First-principles data

Mo(C₆H₆)₂* fragmentation step giving Mo(C₆H₆)* + C₆H₆* on an Mo(321) slab
functional: rev-vdW-DF2
remark: close to its periodic image, so may depend on the cell's size; the barrier may be too low, as DFT didn't follow the whole path; DFT didn't follow the whole path; an earlier saddle may be higher
Mo-C bond length in the transition state (breaking bond): 3.69 Å
abs(ν_imag) at the TS, rigid slab: 57 cm⁻¹
Bader charge on the adsorbate in the transition state (net): -1.99 e
ZPE correction to the forward barrier: 0.02 eV